DFT results

We ran EAM (force field) on PtCo2Pd5 (Pm) and found that its mean atomic volume is 13.9 A^3/atom.